lone Pt ad-atom directly on RuAl(110), with no layer in between
functional: RPBE
remark: the same calculation in r2SCAN+rVV10 missed its lab check on metal adatoms
adsorption energy from the free atom (negative if bound): -4.857 eV

N atom adsorbed on bare GaSb(110), adsorbate surface density 0.63 × 10¹⁸ m⁻²
functional: r2SCAN+rVV10
remark: this method missed its lab check; a bond of the surface opens
adsorption energy (negative if bound): -3.39 eV
adsorption energy (against half a free N2 molecule): 1.40 eV

RuSi (Pm-3m, No. 221), (O_i–V_Si) defect complex
functional: RPBE + defect scattering theory
remark: not checked against measurements
residual resistivity in the dilute limit: 41.1 μΩ cm per at.%

amorphous multicomponent oxide with In, Ga and Zn cations in a mole ratio of 2:1:2, O atom (bonded to 1 In, 1 Ga and 2 Zn; to 1 Ga and 2 Zn without the defect; 2.94 Å from the defect) at two interstitial H from a split H2 (charge 0; as one H on metal and a hydroxyl; the metals nearest to either H are Zn at 1.6 Å, In at 2.7 Å, In at 2.8 Å, Zn at 2.8 Å and In at 3.1 Å)
functional: HSE06 on r2SCAN geometries
remark: such values missed their lab check; a learned potential made the glass
quadrupole coupling C_Q of ¹⁷O: -2.38 MHz